Simulation summary

[a learned potential, on slabs that it relaxed and DFT didn't] hexagonal RbSc9Zr4O2 [P-6m2]: share of the equilibrium shape on its main form of face, from slabs that a learned potential relaxed and DFT didn't = 84 %, elongation of the equilibrium shape, from slabs that a learned potential relaxed and DFT didn't = 1, sphericity of the equilibrium shape, from slabs that a learned potential relaxed and DFT didn't = 0.46
[a learned potential, on slabs that it relaxed and DFT didn't] KW2N3 [P-6m2]: share of the equilibrium shape on its main form of face, from slabs that a learned potential relaxed and DFT didn't = 48 %, elongation of the equilibrium shape, from slabs that a learned potential relaxed and DFT didn't = 1, sphericity of the equilibrium shape, from slabs that a learned potential relaxed and DFT didn't = 0.85